Computed values

P-3m1 Er2O2Se(0001) on P42/nmc HgI2(001) by r2SCAN+rVV10 -> work of separation (WoS) 0.250 J/m^2, d_min (film–substrate) 3.30 Å, interface dipole Δ 0.0701 eV
Pt(111) [Fm-3m]/ZrB12(111) [Fm-3m] junction, coincidence cell 2 by r2SCAN+rVV10 -> work of separation (WoS) 4.99 J/m^2, d_min (film–substrate) 2.02 Å, work function of Pt minus that of ZrB12 0.354 eV